First-principles data

compound; symmetry; system; functional; remark; result
near-interfacial V_O defect containing 2 added F atoms, a-HfO2 on a-SiO2; -; depth in a-HfO2 = 2.7 Å, relative to interface 1; HISS; "one site in one model; includes a wider rearrangement of the stack; a lower structure may be missing; not checked against measurements"; "passivation reaction energy (negative if exothermic) exchanging atoms with F2 molecules (Fermi level at mid-gap of amorphous HfO2) -7.76 eV; passivation reaction energy (negative if exothermic) from 2 HF, releasing H2 (Fermi level at mid-gap of amorphous HfO2) -1.68 eV"
one Ta atom on free-standing monolayer 1H-MoS2 with two S vacancies, one in each face and as close as they can be, at 2% biaxial tension; -; where it lands, in a periodic sheet of 79 atoms; HSE06+rVV10 on r²SCAN+rVV10 geometries; -; "highest filled level relative to the vacuum (on the atom's side) -5.69 eV; lowest empty level relative to the vacuum (on the atom's side) -4.46 eV"
aminated monoclinic HfO2(001), with 3.8 bridging NH2 and 3.8 bridging OH per nm²; -; "band of the bend of OH bonded to two Hf (the 2nd highest in wavenumber of 3 such; one mode per cell) at the reacting site after the step N-H* + MoO2Cl2 → N-MoO2Cl* + HCl, 1.1 nm² cell"; rev-vdW-DF2; "such values missed their lab check in r2SCAN+rVV10; the product may have lower forms"; harmonic wavenumber 1207 cm-1
amorphous gallium zinc oxide with an atomic Ga:Zn ratio of 1:5; -; "O atom (bonded to 1 Ga and 3 Zn; 3.04 Å from the defect) at an O vacancy with one H 2.1 Å away (charge -1; as H on metal; the missing O was bonded to 1 Ga and 2 Zn; the metals nearest to the vacant site are Ga at 1.4 Å, Zn at 1.7 Å, Zn at 1.7 Å, Zn at 2.9 Å and Ga at 3.2 Å)"; LAK on r²SCAN geometries; "such values missed their lab check; a learned potential made the glass; metals trap two of the electrons, and in HSE06 such forms are almost never as stable as charge +1; the sign means little, as η is near 1"; quadrupole coupling C_Q of ¹⁷O 1.29 MHz
Si(110), with one H on each top Si atom; -; "etch step (*Si)SiF3 + HCl(g) → *SiH + SiClF3(g) (HCl breaking the last Si-Si back bond; once the site has reacted with 2 HF), 1.25 nm² cell"; HSE06-D3(BJ)//r²SCAN+rVV10; not checked against measurements; adsorption energy before reaction (negative if bound) -0.20 eV
the reaction Ru(CH3C(O)CHC(CH2)O)(acac)2* → Ru(acac)2* + CH3C(O)CHC(CH2)O* on Ru(10-11); -; acac: acetylacetonate; optB88-vdW//rev-vdW-DF2; "the same calculation in rev-vdW-DF2 missed its lab check; close to its periodic image, so may depend on the cell's size"; activation barrier from the adsorbed reactant 1.10 eV
the product complex of the gas-phase silylation Zr(N(CH3)2)4 + Si2H6 → Zr(N(CH3)2)3(SiH3) + SiH3N(CH3)2; -; singlet; r²SCAN-D4//ωB97X-D3(BJ); not checked against measurements; enthalpy at 298 K relative to the separated reactants 4.1 kJ/mol
sixth transition state in the aqueous cleavage of the Si-O bond of Si(NH2)2(OH)-OSiH3 (a cluster model of silicon oxynitride) by water (helped by NH3); -; "3 further explicit waters, etchant at 1 mol/L, associative path; at this point: Si-O breaks"; ωB97M-V/SMD//B3LYP-D4; -; "Si-O Wiberg bond order (bond to the leaving group) 0.08; intrinsic atomic orbital charge on the central Si 1.83 e; intrinsic atomic orbital charge on the leaving O -1.08 e"
hydroxylated hexagonal La2O3(0001), with 10.0 OH per nm²; -; "surface O atom (bonded to 3 La, and to Ta of the adsorbate; 0.2 Å below the adsorbate-free surface's top heavy atom) beside the adsorbed product of the step O-H* + O-Ta(NMe2)4* → (O)2Ta(NMe2)3* + HNMe2 (earlier: Ta(NMe2)5 binds at O-H and loses NMe2 as HNMe2), coverage 0.83 per nm²"; r²SCAN ΔSCF on r²SCAN+rVV10 geometries; "its lab check passed, but had no case like this; one of several forms of this termination; the surface is metastable, as it has a lower form; the substrate's O line converged slowly; the product may have lower forms; a little less sure, as it converged slowly"; "core-level O 1s binding-energy shift (relative to the substrate's own line) 0.48 eV; final-state (screening) part of the O 1s shift (relative to the substrate's own line) 0.09 eV"
amorphous SiO2 with a free OH density of 1.4 nm⁻²; -; "etch step (*O)2SiF2 + HCl(g) → (*O)SiClF2 + *OH (HCl breaking the Si-O back bond; once the site has reacted with 1 HF), attack on the 1.59 Å bond of the Si with pre-reaction bonds to F (1.58, 1.58 Å) and O (1.59, 1.61 Å), in a cell of 1.45 nm²"; rev-vdW-DF2//r²SCAN+rVV10; "r2SCAN+rVV10 missed its lab check on barriers; one patch of a glass that a learned potential made; one site of one small amorphous model; the surface is metastable, as it has a lower form"; "activation barrier (from the adsorbed state) 1.26 eV; transition-state energy (relative to the separated reactants) 0.90 eV; reverse barrier 0.69 eV; overall barrier (largest rise from any state to a later one) 1.26 eV"
one additional Ar atom incorporated in an amorphous Ti37Al27C36 matrix; -; in one cell, at the highest saddle of the easiest endless path, with nearby atoms Al 2.55, Al 2.60, Al 2.65, Al 2.85, Al 3.07, Al 3.11, Al 3.22, Ti 3.45, Ti 3.56 Å away, without zero-point energy; RPBE on rescaled r²SCAN geometries; "not checked against measurements; a site's energy may be too low, if the glass itself settled; a most stable site has a host atom moved to another place, and a lower one may have been missed; for H in metallic glasses such barriers are mostly above the measured ones; a learned potential made the glass"; activation energy of diffusion 2.46 eV
F⁻-mediated splitting of SiF3-OSiH3 (SiO2 model cluster) at its Si–O bond under aqueous conditions; -; 1 additional explicit water molecule(s), etchant 1 mol/L, associative pathway; ωB97M-V/SMD//B3LYP-D4; "this method missed its lab check; with so few waters the separated reactants lie too high, so the etchant seems too reactive"; "Gibbs energy of the fourth transition state relative to the separated reactants (Si-O breaks, 25 °C) -36.9 kJ/mol; Gibbs energy of the product complex relative to the separated reactants (25 °C) -65.7 kJ/mol"
short-circuited asymmetric capacitor of tetragonal PbTiO3 (001) (P4mm) on SrRuO3(001) with SrO termination, topped by Pd(001); -; 17 cation planes thick, ending in TiO2, cubic perovskite SrRuO3 and fcc Pd strained to fit the film, abrupt single-domain model, polarized toward the top interface, at the interface that the polarization points away from; r²SCAN+rVV10; not checked against measurements; "distance from the film's outermost cations to the electrode's first plane 2.01 Å; buckling of the electrode's first plane 0.16 Å; Bader charge of the nearer half of the electrode 2.15 e/nm²; mean Bader charge of the film's outermost O -1.29 e; greatest height of the film's O beyond its outermost cations 0.17 Å"
aqueous cleavage of the Ge-O bond in Ge(GeH3)2(OH)-OGeH3 (cluster model of germanium's native oxide) by HF2⁻; -; 3 additional explicit water molecules, 1 M etchant, associative mechanism; ωB97M-V/SMD//B3LYP-D4; this method missed its lab check; "gas-phase electronic part of the Gibbs energy barrier at 25 °C -54.0 kJ/mol; continuum solvation part of the Gibbs energy barrier at 25 °C 33.2 kJ/mol; zero-point part of the Gibbs energy barrier at 25 °C 7.8 kJ/mol; thermal enthalpy part of the Gibbs energy barrier at 25 °C 1.6 kJ/mol; entropic (-TΔS) part of the Gibbs energy barrier at 25 °C 53.1 kJ/mol"
initially clean Cu(111) with 6.1 S atoms added per nm²; -; recoil ejection of S from the surface, T = 0 K, cell area A = 0.66 nm², E_recoil = 4.769 eV, outward and ⊥ surface, outermost S bound to 3 substrate Cu atoms, single trajectory; r²SCAN molecular dynamics; -; "rise of the S (at 10.08 fs) 0.51 Å; rise of the S (at 23.26 fs) 1.04 Å; rise of the S (at 42.09 fs) 1.56 Å; rise of the S (at 67.07 fs) 2.05 Å; rise of the S (at 101.04 fs) 2.55 Å"
rutile tin dioxide; P42/mnm; mercury incorporated on the tin sublattice, charge +1, spin 1/2, about C2h symmetry, nucleus: O with 2 Sn at 2.03 to 2.04 Å and 1 Hg at 2.21 Å, with the most spin, mean of 2 alike; DD-PBE0 on HSE06 geometries; -; "isotropic ¹⁷O hyperfine coupling a -57.7 MHz; axial ¹⁷O hyperfine coupling b (A∥ = a + 2b) -49.6 MHz; quadrupole coupling eQVzz/h of ¹⁷O 8.88 MHz; net spin on the atom (in its Voronoi cell) 0.303 electrons"
•N≡Ga3 dangling bond with an added F, near the interface of Si3N4 on polar-face GaN; -; 1.0 Å deep in GaN, interface 2, N-face (000-1) GaN/Si3N4; HISS; "one site in one model; the site was built around H, so may be tight; a lower structure may be missing; the passivant doesn't stay bonded at the defect; the defect moves or rebonds away from this site; its depth differs with its charge; not checked against measurements"; "binding energy (positive if bound) relative to a free F atom (charge -1 before and after) 3.16 eV; binding energy (positive if bound) relative to a free F atom (Fermi level at mid-gap of GaN) 3.16 eV; binding energy (positive if bound) relative to a free F atom (Fermi level at the CBM of GaN) 5.18 eV"
the aqueous cleavage of the Si-O bond of Si(CH3)(OH)2-OSiH3 (a cluster model of a low-k organosilicate) by H3PO4; -; 1 further explicit water, etchant at 1 mol/L, associative path; ωB97M-V/SMD//B3LYP-D4; this method missed its lab check; "Gibbs energy of the reactant complex relative to the separated reactants (25 °C) 13.7 kJ/mol; Gibbs energy of the first transition state relative to the separated reactants (Si-O forms and H transfer, 25 °C) 90.6 kJ/mol; Gibbs energy of the intermediate relative to the separated reactants (adduct, 25 °C) 59.3 kJ/mol; Gibbs energy of the second transition state relative to the separated reactants (Si-O breaks, 25 °C) 62.7 kJ/mol; Gibbs energy of the product complex relative to the separated reactants (25 °C) 19.1 kJ/mol"
fluorinated MgO(111), with 13.1 bridging F per nm²; -; recoil ejection of MgF3 from the surface, whole-group outward normal kick of MgF3 (shared ligands counted), surface bonds 3 Mg-O + 6 F-Mg, Mg depth 0.96 Å below the highest atom, 0.91 nm² cell at 0 K; PBEsol on r²SCAN geometries; not checked against measurements; frozen-atom removal energy (to take neutral MgF3 far away with every atom frozen) 13.89 eV
reaction Ti(N(CH3)2)3(Cp)* → Ti(N(CH3)2)2(Cp)* + N(CH3)2* on Si-terminated C54-TiSi2(111) precovered with 4.4 I per nm²; -; surface cell area 1.82 nm²; rev-vdW-DF2; "this method missed its lab check on clean surfaces' barriers; the layer rearranges into a higher form than its reference, and a lower one may exist; it binds differently on the clean surface"; energy of the transition state less that on the clean surface, both relative to the gas 0.87 eV
bond-breaking step SiF3CH3* → CH3* + SiF3* on the Mo/Si-terminated (110) slab of tetragonal MoSi2; -; -; RPBE//rev-vdW-DF2; not checked against measurements; reaction energy (each species adsorbed separately) 0.06 eV
In-Ga-Zn oxide (amorphous, 3:2:1 metal atomic ratio); -; "Ga atom (neighbours O at 1.79, 1.80, 1.83 and 1.95 Å; nearest metal In at 3.02 Å; 2.36 Å from the defect) at interstitial H (charge +1; as a hydroxyl; nearest metals Ga at 2.4 Å, In at 2.5 Å, In at 2.8 Å, In at 2.9 Å and In at 3.0 Å)"; r²SCAN ΔSCF; "not checked against measurements; a learned potential made the glass; without the cell's charged background, about 0.2 eV higher per unit of positive charge"; core-level Ga 2p binding-energy shift (relative to its element's mean in the defect-free film) 0.26 eV
reaction AlH(iPr-amd)* → AlH* + iPr-amd* on Co(0001); -; iPr-amd: N,N'-diisopropylacetamidinate; RPBE//rev-vdW-DF2; this method puts whole depositions too far uphill; reaction energy (each species adsorbed separately) -0.26 eV
amorphous InGaZnO4 surface with OH at an areal density of 6.9 nm⁻²; -; "O atom (in C5H14NOSn; bonded to H and Sn; donating an H bond to O) of the adsorbed product of the step O-Sn(iPr)(NMe2)2* + H2O → O-Sn(iPr)(NMe2)(OH)* + HNMe2 (earlier: Sn(iPr)(NMe2)3 binds at O-H and loses NMe2 as HNMe2), 0.86 nm⁻² coverage"; HSE06 ΔSCF on r²SCAN+rVV10 geometries; "its lab check passed, but had no case like this; one small patch, and a learned potential made the glass; the surface is metastable, as it has a lower form; the product may have lower forms"; "core-level O 1s binding energy (from the vacuum level of the adsorbate-free surface, calibrated to one measured line) 535.58 eV; core-level O 1s binding-energy shift (relative to the substrate's own line) 1.04 eV"
zinc-blende aluminum phosphide; F-43m; copper incorporated on the aluminum sublattice; HSE06 hybrid DFT; "less sure for a partly filled d or f shell; this method missed its lab check"; "transition level above valence band (0/-1) 0.75 eV; transition level below conduction band (0/-1) 1.54 eV; transition level above valence band (-1/-2) 1.37 eV; transition level below conduction band (-1/-2) 0.91 eV"
near-interface Si dangling bond (back bonds: 2 Si, 1 O) in HfSiO4 on Si(001); -; 0.6 Å into the Si from interface 2, the lower (001) face of Si against HfSiO4, total charge 0, reaction: Si• + HCl → Si-Cl + H; r2SCAN meta-GGA; "one path at one site in one model; the released atom ends up bonded, not free; an end point may not be fully relaxed; not checked against measurements"; energy of the initial state relative to the neutral dangling bond alone and HCl in the gas 0.60 eV
amorphous Ga-Zn oxide (Ga:Zn = 2:1); -; Ga atom (bonded to 5 O at 1.91 to 1.97 Å), defect-free, quenched sample 5; LAK on r²SCAN geometries; "such values missed their lab check; a learned potential made the glass"; quadrupole coupling C_Q of ⁷¹Ga 13.7 MHz
γ-InSe (R3m) with Br on 3.12% of the Se sites (5.3×10²⁰ cm⁻³); -; bulk layered crystal, periodic array of neutral dopants, site beside 3 In (in its layer's upper half, along z), at the undoped r2SCAN+rVV10 lattice, site symmetry 3m, no spin-orbit coupling; LAK on r²SCAN+rVV10 geometries; "the same calculation in HSE06 missed its lab check; another form is close in energy, and other methods may prefer it; the sampled k-points may miss some valleys"; "optical effective mass of the electrons 0.366 m_e; unscreened plasma energy 1.41 eV"
amorphous indium gallium oxide with an atomic In:Ga ratio of 1:2; -; "O atom (of a hydroxyl; neighbours Ga at 1.93 Å (which has 4 O), In at 2.28 Å (7 O); H at 1.003 Å; 1.0 Å from the defect) at interstitial H (charge -1; as a hydroxyl; nearest metals Ga at 2.4 Å, In at 2.6 Å, Ga at 2.7 Å, Ga at 2.8 Å and Ga at 3.1 Å)"; LAK ΔSCF on r²SCAN geometries; "a learned potential made the glass; metals trap two of the electrons, and in HSE06 such forms are almost never as stable as charge +1; includes a lasting rearrangement of the glass; without the cell's charged background, about 0.2 eV higher per unit of positive charge"; core-level O 1s binding-energy shift (relative to its element's mean in the defect-free film) 0.94 eV
Ga7AlAs8; F-43m; tungsten incorporated on the aluminum sublattice, atomically ordered alloy; DD-RSH-CAM; -; "highest stable charge 1 e; lowest stable charge -1 e"
RhSi (rhodium silicide); Pnma; argon at an interstitial site, lowest-energy site, Ar kicks out Si and occupies its site, Ar coordinated by 4 Rh and 3 Si, host Si displaced off-lattice; r2SCAN meta-GGA; -; "shortest Ar-Rh distance 2.29 Å; shortest Ar-Si distance 2.50 Å; distance of Ar from the nearest ideal Si site (a vacated one) 0.66 Å"
bare (111)-oriented silver surface; -; ordered monolayer of the carboxylic acid C13H23F3O2 (R-COOH → RCOO* + ½ H2, R = 12,12,12-trifluorododecyl), Γ = 3.97 molecules nm⁻², 2/cell; r²SCAN+rVV10 on rev-vdW-DF2 geometries; not checked against measurements; "reaction energy per molecule (from the uncoated surface and the gas, negative if favourable) -1.45 eV; work function of the uncoated surface 4.55 eV"